r2SCAN+rVV10 gives Na5LiB2P4 (P-1) a volume of 21.0 Å³ per atom. PBEsol predicts that LaN2 (Immm, no. 71) has a magnetic moment of 0.00 μB per atom. r2SCAN+rVV10 predicts that CsLiHf2S5 (C2/m) has a lowest optical vibration at Γ of 16 cm⁻¹ and a highest vibration at Γ, with the longitudinal shift of 370 cm⁻¹. HSE06 predicts that Ag2CO3 (P21/m) has a calculated band gap of 1.90 eV. Experiment gives Ag2CO3 (P21/m) a band gap of 2.5 eV (monoclinic).